{"formula": "Si-substituted AlAs (F-43m, 1.56% Si occupancy on the As site, 3.4×10²⁰ cm⁻³)", "case": "neutral dopants arranged periodically, fixed undoped r2SCAN cell, without spin-orbit interaction", "xc": "TASK on r2SCAN geometries", "remark": "not checked against measurements; its carriers are neither clearly free nor bound; the valence band edge is ill-defined", "calculated mean energy of the impurity band in the gap (above the valence band edge) [eV]": 0.07, "calculated bottom of the impurity band in the gap (above the valence band edge) [eV]": 0.03, "calculated top of the impurity band in the gap (above the valence band edge) [eV]": 0.14, "filling of the impurity band in the gap [%]": 66, "share on Si of the impurity band in the gap [%]": 13, "share on Si's neighbors of the impurity band in the gap [%]": 9}
{"formula": "Se-substituted SiGe (F-43m, 1.56% Se occupancy on the Si site, 3.7×10²⁰ cm⁻³)", "case": "ordered alloy phase, neutral dopant superlattice, r2SCAN cell parameters of the undoped host, -43m symmetry at the dopant, SOC excluded", "xc": "r2SCAN", "remark": "not checked against measurements; its carriers are neither clearly free nor bound", "calculated mean energy of the impurity band in the gap (above the valence band edge) [eV]": 0.64, "calculated bottom of the impurity band in the gap (above the valence band edge) [eV]": 0.26, "calculated top of the impurity band in the gap (above the valence band edge) [eV]": 0.77, "filling of the impurity band in the gap [%]": 95, "share on Se of the impurity band in the gap [%]": 12, "share on Se's neighbors of the impurity band in the gap [%]": 41}
{"formula": "Zr-doped Zn2SnO4 (P4122), 12.5% Zr_Zn, 3.1×10²¹ cm⁻³", "case": "periodic supercell, dopant charge state q = 0, site next to 4 O, undoped r2SCAN cell parameters, site point group 1, SOC not included", "xc": "TASK on r2SCAN geometries", "remark": "not checked against measurements; the host is distorted throughout the cell; another form is close in energy, and other methods may prefer it", "calculated mean energy of the impurity band in the gap (above the valence band edge) [eV]": 1.69, "calculated bottom of the impurity band in the gap (above the valence band edge) [eV]": 1.30, "calculated top of the impurity band in the gap (above the valence band edge) [eV]": 1.88, "filling of the impurity band in the gap [%]": 100, "share on Zr of the impurity band in the gap [%]": 6, "share on Zr's neighbors of the impurity band in the gap [%]": 8}
{"formula": "heavily doped Ge (Fd-3m) with S substituting for 0.781% of the host atoms (3.4×10²⁰ cm⁻³)", "case": "periodic charge-neutral doping, pristine r2SCAN lattice constants, SOC not included, using the L-valley conduction band edge", "xc": "HSE06 on r2SCAN geometries", "remark": "not checked against measurements; its carriers are neither clearly free nor bound", "calculated mean energy of the impurity band in the gap (above the valence band edge) [eV]": 0.55, "calculated bottom of the impurity band in the gap (above the valence band edge) [eV]": 0.03, "calculated top of the impurity band in the gap (above the valence band edge) [eV]": 0.83, "filling of the impurity band in the gap [%]": 68, "share on S of the impurity band in the gap [%]": 10, "share on S's neighbors of the impurity band in the gap [%]": 34}